Calculated properties

At the r2SCAN+rVV10 on rescaled PBEsol geometries level, the alternating A- and B-type close-packed steps on the (0001) surface of Co in P63/mmc (not reconstructed, height of one monolayer) (remark: this method missed its lab check) shows an isolated-ledge energy per unit length extrapolated from vicinal surfaces with 4.3–10.6 Å wide terraces of 195.5 meV/Å. According to PBEsol, the ledge along [1-11] on the (110)-oriented surface of WSi2 (C11b, (1×1), step height one layer) (remark: the same calculation in r2SCAN+rVV10 missed its lab check) has an isolated-ledge energy per unit length extrapolated from vicinal surfaces with 5.9–13.7 Å wide terraces of 99.7 meV/Å. According to PBEsol, the type-B ledge (close-packed, with a triangular microfacet as its riser) on the (111)-oriented surface of CoSi2 (fluorite structure, unreconstructed, single-layer step) (remark: the same calculation in r2SCAN+rVV10 missed its lab check) has an isolated-ledge energy per unit length extrapolated from vicinal surfaces with 4.3–14.1 Å wide terraces of 168.1 meV/Å.